[GGA-PBEsol] L12 Ni3Sn (Pm-3m) (remark: doubtful: two programs disagree under PBEsol): polarization-averaged intraband plasma energy = 1.616 eV
[r²SCAN] AgPtPd2 (P4/mmm), on the lattice of MgPtPd2: polarization-averaged intraband plasma energy = 6.592 eV, unscreened plasma energy in the basal plane = 6.326 eV, unscreened plasma frequency along c = 7.095 eV, orientation-averaged ρλ product = 6.764 10⁻¹⁶ Ω m², (ρλ)_ab = 7.292 10⁻¹⁶ Ω m², ρ_0λ along c = 5.909 10⁻¹⁶ Ω m²
[GGA-PBEsol] Mo2AlRh (Cmmm): polarization-averaged intraband plasma energy = 5.929 eV, orientation-averaged ρλ product = 8.459 10⁻¹⁶ Ω m²
[r²SCAN] CaRh3GaGe (P-6m2): polarization-averaged intraband plasma energy = 5.634 eV, unscreened plasma energy in the basal plane = 3.051 eV, unscreened plasma frequency along c = 8.753 eV, orientation-averaged ρλ product = 11.75 10⁻¹⁶ Ω m², (ρλ)_ab = 30.56 10⁻¹⁶ Ω m², ρ_0λ along c = 5.266 10⁻¹⁶ Ω m²
[r²SCAN] SrPt3Si2 (strontium platinum silicide) (P6/mmm): polarization-averaged intraband plasma energy = 5.779 eV, unscreened plasma energy in the basal plane = 4.244 eV, unscreened plasma frequency along c = 8.011 eV, orientation-averaged ρλ product = 11.31 10⁻¹⁶ Ω m², (ρλ)_ab = 16.13 10⁻¹⁶ Ω m², ρ_0λ along c = 7.078 10⁻¹⁶ Ω m²
[r²SCAN] CaLaZn2As2 (calcium lanthanum zinc arsenide) (P-3m1): polarization-averaged intraband plasma energy = 3.072 eV, unscreened plasma energy in the basal plane = 3.159 eV, unscreened plasma frequency along c = 2.891 eV, orientation-averaged ρλ product = 21.03 10⁻¹⁶ Ω m², (ρλ)_ab = 21.81 10⁻¹⁶ Ω m², ρ_0λ along c = 19.63 10⁻¹⁶ Ω m²
[r²SCAN] ordered Ba0.5Sr0.5ZnSi0.5Sn0.5 (P3m1) (remark: doubtful): polarization-averaged intraband plasma energy = 2.057 eV, unscreened plasma energy in the basal plane = 2.444 eV, unscreened plasma frequency along c = 0.867 eV, ρ_0λ along c = 180.0 10⁻¹⁶ Ω m²
[r²SCAN] WMo5 (C2/m): polarization-averaged intraband plasma energy = 8.147 eV, orientation-averaged ρλ product = 6.832 10⁻¹⁶ Ω m²
[GGA-PBEsol] MgLaNiSi2 (I-4m2) (remark: doubtful): polarization-averaged intraband plasma energy = 3.592 eV, unscreened plasma energy in the basal plane = 3.805 eV
[GGA-PBEsol] CaScZn4 (F-43m): polarization-averaged intraband plasma energy = 4.655 eV, orientation-averaged ρλ product = 12.98 10⁻¹⁶ Ω m², ν_H = 0.241, longitudinal acoustic velocity (polycrystalline average) = 4.906 km s⁻¹, transverse sound velocity v_t of the polycrystalline aggregate = 2.867 km s⁻¹, elastic-constant Debye temperature T_D = 364.7 K
[GGA-PBEsol] MgSn2 intermetallic (P-62m): polarization-averaged intraband plasma energy = 7.681 eV, unscreened plasma energy in the basal plane = 7.713 eV, unscreened plasma frequency along c = 7.616 eV, orientation-averaged ρλ product = 8.994 10⁻¹⁶ Ω m², (ρλ)_ab = 9.195 10⁻¹⁶ Ω m², ρ_0λ along c = 8.615 10⁻¹⁶ Ω m²
[GGA-PBEsol] MgZn5 (P-62m): polarization-averaged intraband plasma energy = 7.529 eV, unscreened plasma energy in the basal plane = 7.582 eV, unscreened plasma frequency along c = 7.424 eV, orientation-averaged ρλ product = 9.931 10⁻¹⁶ Ω m², (ρλ)_ab = 9.862 10⁻¹⁶ Ω m², ρ_0λ along c = 10.07 10⁻¹⁶ Ω m²